Task: estimate the HSE12 result for WPO$_5$ [C2/c] (remark: doubtful: the average over energy may be far from the value at the Fermi level itself, and can even change the other way).
Answer: near-Fermi-level density of states (DOS, window half-width ≈ 0.4 eV) 0.208 states/eV per atom

Task: estimate the DFT (r2SCAN) result for a substitutional tantalum impurity at the niobium site (site 1 of 2) in TiNb$_3$Mo$_4$ [Pmmm] (on 1 of 12 sublattice sites).
Answer: energy of substitution -0.10 eV

Task: estimate the DFT (r2SCAN) result for La substituting for Ba in Ba4Ca5 [I4/mmm] (1 in 12).
Answer: near-Fermi-level density of states (DOS, window half-width ≈ 0.4 eV) 1.468 states/eV per atom

Q: What does vdW-DF-C09 give for Ga substituting for Sn in SnGe3 [I-42d] (1 in 8)?
A: The near-Fermi-level density of states (DOS, window half-width ≈ 0.4 eV) is 0.133 states/eV per atom.

Task: estimate the r²SCAN+D3(BJ) result for an ultrathin sheet of 4H-gallium selenide (layer number N = 1).
Answer: cleaving energy 0.26 J/m²

Task: estimate the DFT (r2SCAN) result for a substitutional cadmium impurity at the indium site in ordered In$_{0.25}$Al$_{0.75}$N [Cmmm] (on 1 of 4 sublattice sites).
Answer: energy of substitution 2.09 eV

Task: estimate the DFT-PBEsol result for a substitutional yttrium impurity at the vanadium site in vanadium dioxide(R) (on 1 of 8 sublattice sites).
Answer: near-Fermi-level density of states (DOS, window half-width ≈ 0.4 eV) 0.461 states/eV per atom, spin polarization P close to the Fermi level 70.23 %, total spin magnetic moment of the cell 6 Bohr magnetons and largest on-site spin moment 0.829 Bohr magnetons

Task: estimate the DFT (r2SCAN) result for Sb substituting for Ge (site 1 of 3) in La2Pt3HfGe4 [C222] (1 in 12).
Answer: energy of substitution 0.57 eV

Q: What does r²SCAN0 give for Hg substituting for Cd in cinnabar-type CdTe [P3121] (1 in 12)?
A: The theoretical widest band gap in the vicinity of the Fermi level is 1.554 eV and the theoretical energy gap between occupied and unoccupied states is 1.554 eV.
Experiment gives undoped CdTe (cubic, F-43m) a band gap of 1.44 eV (direct).

Task: estimate the PET-OMat-S (machine-learned potential) result for a substitutional antimony impurity at the tin site (next to 11 Ag and 1 Sn) in Ag$_8$Sn$_3$ [C2/m] (on 1 of 9 sublattice sites).
Answer: energy of substitution 0.16 eV

Q: What does DFT-PBEsol give for a neutral strontium vacancy defect (5-fold site) in Ba$_2$Sr$_3$In$_5$Sn [P$\bar{6}$m2] (33-atom supercell, referenced to the pure elements)?
A: The formation energy E$_f$ is 2.01 eV.

Task: estimate the optB88-vdW result for a neutral Mg-on-Cd antisite in MgCdZn2Se4 [P3m1] (32-atom cell).
Answer: theoretical widest band gap in the vicinity of the Fermi level 1.146 eV and theoretical energy gap between occupied and unoccupied states 1.146 eV